Calculated properties

Within PBEsol ΔSCF on r²SCAN geometries, a Ta atom (bonded to 5 N at 2.22 to 2.28 Å; 1.8 Å from the defect's centre; 4.4 Å into the electrode from the electrode's outer plane) at an N vacancy (4.4 Å into the electrode from the electrode's outer plane) in a stack of TaN(001)/a-Al₂O₃/TaN(001) MIM structure with 4.8 added oxygen atoms per nm² (remark: atoms' shifts narrowly missed their lab check; one small model of the interface; the stack has a lower, rebuilt form) is found to have a Ta 4f BE shift vs. the same atom without the defect of -0.66 eV, an initial-state term of ΔE_B(Ta 4f) relative to the same atom in the defect-free model of -0.71 eV and a final-state contribution to the Ta 4f core-level shift relative to the same atom without the defect of 0.05 eV.